DFT results

r²SCAN on r²SCAN+rVV10 geometries gives a surface Cu atom (bonded to 9 Cu, and to N of the adsorbate; 0.1 Å above the adsorbate-free surface's top heavy atom; one of 2 alike) beside intact adsorbed NF2 on adsorbate-free Cu (111) facet (at a coverage of 1.14/nm²) a Bader charge of Cu (ground state) of 0.17 e and a Bader charge of Cu (with the core hole, counting its charge) of 0.65 e.

r²SCAN predicts that Mg on Cu's site in Cu2O (space group Pn-3m) (charge +1, atom: Cu with 2 O at 1.86 Å and 1 Cu at 2.32 Å, 5.1 Å from the defect) has a Bader charge of Cu (ground state) of 0.58 e and a change in the Bader charge of Cu (from the perfect crystal) of 0.03 e.

r²SCAN predicts that an extra Cu atom in amorphous MgSiO3 (charge +1, mean over cells) (remark: a learned potential made the glass) has a Bader charge of Cu (at the transition state of migration) of 0.69 e, a net spin moment (at the transition state of migration) of 0 μB, a distance from Cu to its nearest atom (at the transition state of migration) of 1.88 Å and a strain energy of the glass (at the transition state of migration) of 0.83 eV.

r²SCAN gives the Cu_i defect in monoclinic hafnium dioxide (charge +1, atom: Cu with 4 O at 1.91 to 2.44 Å and 4 Hf at 2.57 to 2.84 Å, part of the defect) a Bader charge of Cu (ground state) of 0.64 e.

r²SCAN gives the Cu_Mo defect in molybdenum monocarbide (MoC) (space group P-6m2) a Bader charge of Cu of 0.49 e, a magnetic moment of Cu of 0.0 μB, a relaxation volume of -0.9 Å³, a shortest Cu-C distance of 2.28 Å and a shortest Cu-Mo distance of 2.76 Å.

r²SCAN (VASP) predicts that interstitial Cu at the antiphase boundary on (110) in GaSb (space group F-43m) (charge +1) has a Bader charge of Cu (on the lowest site in the fault) of 0.1 e, a shortest Cu-Ga distance (on the lowest site in the fault) of 2.615 Å, a Bader charge of Cu (far from the fault) of 0.1 e and a shortest Cu-Ga distance (far from the fault) of 2.579 Å.

r²SCAN gives an extra Cu atom in amorphous Hf2Si2O5N2 (charge +1, mean over cells' lowest sites) (remark: a learned potential made the glass) a Bader charge of Cu of 0.60 e and a net spin moment of 0 μB.

r²SCAN+rVV10 gives one Cu atom on a perfect GaS monolayer without a substrate (at the site where it adsorbs) a Bader charge of Cu of 0.36 e, a Hirshfeld moment of Cu of 0.28 μB, a net spin moment of 1 μB and a shortest Cu-S distance of 2.37 Å.

r²SCAN predicts that an extra Cu atom in borosilicate glass with four B to 15 Si (charge +1, mean over cells) (remark: the glass is a bond-switching model) has a Bader charge of Cu (at the transition state of migration) of 0.75 e, a net spin moment (at the transition state of migration) of 0 μB, a distance from Cu to its nearest atom (at the transition state of migration) of 2.05 Å and a strain energy of the glass (at the transition state of migration) of 0.55 eV.

r²SCAN predicts that Cu diffusing by the vacancy mechanism in zirconium mononitride (ZrN) (space group Fm-3m) (replacing nitrogen, with a nitrogen-site vacancy as its partner) has a Bader charge of Cu (at the transition state) of -1.27 e, a magnetic moment of Cu (at the transition state) of 0.0 μB, a relaxation volume (at the transition state) of 17.0 Å³, a shortest Cu-N distance (at the transition state) of 1.99 Å and a shortest Cu-Zr distance (at the transition state) of 2.41 Å.

r²SCAN gives interstitial Cu in amorphous GeSe (q = 0, cell-to-cell mean) (remark: a learned potential made the glass; charge or spin leaves the guest in some cells; an electronic state is unsure) a Bader charge of Cu (at the start of migration) of 0.32 e, a net spin moment (at the start of migration) of 1 μB, a distance from Cu to its nearest atom (at the start of migration) of 2.34 Å and a strain energy of the glass (at the start of migration) of 1.11 eV.

r²SCAN predicts that Cu diffusing by the vacancy mechanism in titanium monocarbide (TiC) (space group Fm-3m) (replacing titanium, with a titanium-site vacancy as its partner) has a Bader charge of Cu (in the lowest state) of 0.42 e, a magnetic moment of Cu (in the lowest state) of 0.0 μB, a relaxation volume (in the lowest state) of -1.0 Å³ and a shortest Cu-C distance (in the lowest state) of 2.07 Å.

r²SCAN gives an extra Cu atom in amorphous ZrO2 (charge +1, mean over cells' lowest sites) (remark: a learned potential made the glass) a Bader charge of Cu of 0.71 e and a net spin moment of 0 μB.

r²SCAN predicts that an extra Cu atom in amorphous GeO2 (charge 0, mean over cells) (remark: a learned potential made the glass) has a Bader charge of Cu (at the start of migration) of 1.25 e, a net spin moment (at the start of migration) of 1 μB, a distance from Cu to its nearest atom (at the start of migration) of 1.83 Å and a strain energy of the glass (at the start of migration) of 5.50 eV.